First-principles data

crystal; symmetry; case; method; remark; result
gaseous ZrCl2(OiPr)⁻; -; singlet, anion of: dichloro(isopropoxo)zirconium; ωB97M-V//ωB97X-D3(BJ); -; triplet energy relative to the singlet (without ZPE) 0.27 eV
SiCl2(CH3)2/Ru(0001) adsorption system; -; -; detailed balance with unit sticking on r²SCAN+rVV10//rev-vdW-DF2; the same calculation in rev-vdW-DF2 missed its lab check on binding energies; "log10 of the desorption rate constant in s⁻¹ at 200 °C 7.1; log10 of the desorption rate constant in s⁻¹ at 300 °C 8.6; log10 of the desorption rate constant in s⁻¹ at 400 °C 9.7"
gaseous Co(CO)(NO)(N2); -; name: carbonyl(dinitrogen)(nitrosyl)cobalt; r²SCAN-D4//ωB97X-D3(BJ); not checked against measurements; "adiabatic IP 7.81 eV; vertical electron affinity EA_v 1.38 eV"
AlN(0001), with NH2 on three in four of the top Al atoms and NH3 on the rest; -; "F atom (in C4HF5; bonded to C; F-C 1.39 Å; one of 3 alike) of reacted hexafluorobutadiene (split into C4HF5 (with H from the slab, on N) and F (with no bond to the surface)), coverage 1.00 per nm²"; PBEsol ΔSCF on r²SCAN+rVV10 geometries; "not checked against measurements; the slab has an unscreened polarization field; other products may be lower"; F 1s core-level binding energy shift ΔEB referenced to F in the 1.31 Å F–C bond of the free C4F6 molecule -4.57 eV
amorphous In-Zn oxide (In:Zn = 1:5); -; "O atom (bonded to 3 In and 1 Zn; 2.98 Å from the defect) at an O vacancy holding one H (charge +1; as H on metal; the missing O was bonded to 1 In and 3 Zn; nearest metals Zn at 1.9 Å, Zn at 2.0 Å, In at 2.4 Å, Zn at 2.8 Å and Zn at 3.1 Å)"; r2SCAN meta-GGA; "such values missed their lab check; a learned potential made the glass"; "C_Q(¹⁷O) 3.07 MHz; electric-field-gradient (EFG) asymmetry η 0.75"
monoclinic (P21/c) ZrO2 with Sc on 3.12% of the cation sites and F on 1.56% of the anion sites; -; stress-free, one quasi-random Zr31ScO63F cell; r2SCAN meta-GGA; not checked against measurements; mean electronic dielectric constant 4.81
cubic Ge; Fd-3m; interstitial Ar at the extrinsic stacking fault on (111), charge 0; r²SCAN (VASP); -; "Bader partial charge of argon at the most energetically favourable position within or adjacent to the fault -0.2 e; d_min(Ar–Ge) at the lowest-energy site in or beside the fault 2.780 angstrom; Q_Bader(Ar), far from the fault -0.2 e; shortest Ar–Ge bond length far from the fault 2.659 angstrom; relaxation volume at a bulk-like site far from the fault plane 29.8 Å3"
PbTi2C MAX phase; -; r2SCAN structure; LAK + Boltzmann transport with a constant mean free path; "the same calculation in r2SCAN missed its lab check; so anisotropic that a polycrystal's value can lie far from the mean"; "295 K ordinary Hall coeff. (low field, B along a, − for electrons, + for holes) -2.49 ×10⁻¹⁰ m³/C; initial slope dρ_H/dB of the ordinary Hall resistivity at 295 K for B ∥ c (negative if electron-like) -1.99 ×10⁻¹⁰ m³/C; direction-averaged initial slope dρ_H/dB of the ordinary Hall resistivity at 295 K (negative if electron-like) -2.32 ×10⁻¹⁰ m³/C"
otherwise H-covered Si(001)-2×1; -; reaction PH3(g) → PH2* + H* (dissociative adsorption) at the two atoms of one dimer (bare Si and bare Si), 2.36 nm² cell; RPBE//r²SCAN+rVV10; r2SCAN+rVV10 missed its lab check on barriers; "activation energy with respect to the adsorbed reactant 0.56 eV; ETS relative to separated reactants -0.02 eV; reverse reaction barrier 1.89 eV"
t-Hf0.5Zr0.5O2 (112) slab in vacuum (P42/nmc, 8 cation layers); -; indexed on a 3.6 × 3.6 × 5.2 Å cell, Hf and Zr in alternate planes, with 1 × (3 O replaced by 2 N) on each face per 37 Å² cell; r²SCAN+rVV10; "not checked against measurements; it may have no barrier to the lower form; only metastable"; "interlayer relaxation between cation layers 1 and 2 relative to the bulk (numbered from the surface with the higher vacuum level) -22.1 %; interlayer relaxation between cation layers 2 and 3 relative to the bulk (numbered from the surface with the higher vacuum level) 9.1 %; interlayer relaxation between cation layers 3 and 4 relative to the bulk (numbered from the surface with the higher vacuum level) -0.7 %; interlayer relaxation between cation layers 4 and 5 relative to the bulk (numbered from the surface with the higher vacuum level) 1.3 %; interlayer relaxation between cation layers 5 and 6 relative to the bulk (numbered from the surface with the higher vacuum level) -1.0 %; interlayer relaxation between cation layers 6 and 7 relative to the bulk (numbered from the surface with the higher vacuum level) 8.0 %"
one In atom on free-standing monolayer h-BN with a single N vacancy; -; -; r²SCAN+rVV10; not checked against measurements; "activation energy for passing through the sheet from above, starting from the landing site 5.03 eV; penetration barrier from below, relative to the landing site 5.03 eV"
α-cristobalite SiO2(101) with 4.9 Q³ silanols/nm²; -; "N atom (in C16H41N4Nb; bonded to H, 2 C and Nb; donating an H bond to O; N-C 1.48 to 1.50 Å, N-Nb 2.29 Å) of reacted Nb(NtBu)(NEt2)3 (turned into C16H41N4Nb (with H2 from the slab, on O)), coverage 0.61 per nm²"; r²SCAN on r²SCAN+rVV10 geometries; other products may be lower; "atoms-in-molecules (AIM) charge on N in the ground state -1.24 e; net Bader charge of the core-ionized nitrogen atom, core-hole charge included -1.21 e; change in adsorbate Bader electron population from the ground state to the core-hole state (overestimates electron transfer) 0.12"